First-principles data

short-circuited capacitor of tetragonal P4mm PbTiO$_3$(001) with Co-terminated CoAl(001) electrodes, N = 16 cation planes, terminations TiO$_2$ (bottom) and PbO (top), CoAl electrodes, CsCl structure, in-plane lattice set by the film, sharp interfaces, single domain, P toward the top interface
functional: PBEsol on r²SCAN+rVV10 geometries
remark: not checked against measurements; carriers spilled into the film in r2SCAN+rVV10, so barriers and fields reflect a pinned band edge, not the interface
normal component of the electric field within the film (negative if directed against the polarisation): -2.8 MV/cm

ferroelectric orthorhombic (Pca2_1) Hf$_{0.5}$Zr$_{0.5}$O$_2$(001) sandwiched between short-circuited Si-terminated CoSi$_2$(001) electrodes, 8 cation planes thick, ordered alloy, fluorite-type CoSi2 strained to fit the film, abrupt single-domain model, polarization counted from cubic fluorite, with 1/2 H added for each outermost cation at its top interface, polarized away from the top interface
functional: RPBE on r²SCAN+rVV10 geometries
remark: not checked against measurements; the electrode is strained by up to 5.1%
normal component of the electric field within the film (negative if directed against the polarisation): 0.8 MV/cm

short-circuited Hf(0001)/wurtzite ZnO(0001)/Hf(0001) capacitor, 8 cation planes thick, hcp Hf strained to fit the film, single domain
functional: r²SCAN+rVV10
remark: not checked against measurements; an interface reacted; sensitive to the k-mesh; a band edge is near the Fermi level in r2SCAN+rVV10, so carriers may spill into the film
normal component of the electric field within the film (negative if directed against the polarisation): 1.2 MV/cm

ferroelectric Pca2_1 Hf$_{0.5}$Zr$_{0.5}$O$_2$(001) film sandwiched between Mo(110) electrodes under short-circuit conditions, 8 cation planes thick, ordered alloy, bcc Mo strained to the oxide's in-plane lattice, abrupt single-domain model, P relative to fluorite (cubic), top Mo electrode with its interface plane replaced by Ru, P toward the top interface
functional: TASK on r²SCAN+rVV10 geometries
remark: not checked against measurements; an electrode reconstructed
normal component of the electric field within the film (negative if directed against the polarisation): 5.3 MV/cm

ferroelectric Pca2_1 Hf$_{0.5}$Zr$_{0.5}$O$_2$(001) film sandwiched between Ti-terminated TiN(111) electrodes under short-circuit conditions, 8 cation planes thick, ordered alloy, rock-salt TiN strained to fit the film, abrupt single-domain model, polarization counted from cubic fluorite, with 1/2 O removed and 1/2 N added for each outermost cation at its top interface, polarized away from the top interface
functional: RPBE on r²SCAN+rVV10 geometries
remark: not checked against measurements; the film became distorted at an interface
normal component of the electric field within the film (negative if directed against the polarisation): -3.8 MV/cm

parallel-plate capacitor of wurtzite-type Al$_{0.67}$Sc$_{0.33}$N(0001) with both Mo(110) plates grounded, 8 cation planes thick, ordered alloy with zigzag chains of the rarer cation, bcc Mo strained to fit the film, abrupt single-domain model, with 1/3 N removed and 1/3 O added for each outermost cation at its top interface, polarized away from the top interface
functional: RPBE on r²SCAN+rVV10 geometries
remark: not checked against measurements
normal component of the electric field within the film (negative if directed against the polarisation): 2.0 MV/cm

a shorted capacitor of wurtzite Al0.67Sc0.33N (0001) between Pt(111) electrodes, 8 cation planes thick, ordered alloy with zigzag chains of the rarer cation, fcc Pt strained to fit the film, abrupt single-domain model, with Hf in place of all the outermost cations at its top interface, polarized away from the top interface
functional: LDA on r²SCAN+rVV10 geometries
remark: not checked against measurements
normal component of the electric field within the film (negative if directed against the polarisation): -2.9 MV/cm

ferroelectric orthorhombic (Pca2_1) Hf$_{0.5}$Zr$_{0.5}$O$_2$(001) sandwiched between RuAl(110) electrodes under short-circuit conditions, 8 cation planes thick, ordered alloy, CsCl-type RuAl strained to fit the film, abrupt single-domain model, polarization counted from cubic fluorite, with 1/2 O removed for each outermost cation at its top interface, polarized away from the top interface
functional: TASK on r²SCAN+rVV10 geometries
remark: not checked against measurements
normal component of the electric field within the film (negative if directed against the polarisation): 2.2 MV/cm

short-circuited capacitor of tetragonal P4mm BaTiO$_3$(001) with Ni-terminated NiAl(001) electrodes, 17 cation-containing layers, BaO facing the electrodes, NiAl of CsCl type strained into registry with the film, atomically abrupt, monodomain
functional: self-consistent HSE06 on r²SCAN+rVV10 geometries
remark: not checked against measurements; a hybrid is unreliable in the metal
normal component of the electric field within the film (negative if directed against the polarisation): -0.9 MV/cm

shorted capacitor of tetragonal (P4mm) BaTiO$_3$ (001) on SrO-ended SrRuO$_3$(001) and under SrO-ended SrVO$_3$(001), 17 cation planes thick, ending in TiO2, cubic perovskite SrRuO3 and cubic perovskite SrVO3 strained to fit the film, abrupt single-domain model, polarized away from the top interface, reached by spontaneous reversal from the opposite polarity
functional: RPBE on r²SCAN+rVV10 geometries
remark: not checked against measurements; sensitive to spin; a band edge is near the Fermi level in r2SCAN+rVV10, so carriers may spill into the film
normal component of the electric field within the film (negative if directed against the polarisation): -1.2 MV/cm

a shorted capacitor of tetragonal (P4mm) PbZr0.5Ti0.5O3 (001) between V(001) electrodes, 17 cation planes thick, ending in (Zr,Ti)O2, ordered alloy, bcc V strained to fit the film, abrupt single-domain model
functional: PBEsol on r²SCAN+rVV10 geometries
remark: not checked against measurements; the electrode is strained by up to 5.3%; carriers spilled into the film in r2SCAN+rVV10, so barriers and fields reflect a pinned band edge, not the interface
normal component of the electric field within the film (negative if directed against the polarisation): -0.7 MV/cm

shorted PbZr$_{0.5}$Ti$_{0.5}$O$_3$-based FeCAP (P4mm phase, (001) orientation) with Ir(001) electrodes, 17 cation planes thick, ending in PbO, ordered alloy, fcc Ir strained to fit the film, abrupt single-domain model
functional: LDA on r²SCAN+rVV10 geometries
remark: not checked against measurements
normal component of the electric field within the film (negative if directed against the polarisation): 0.1 MV/cm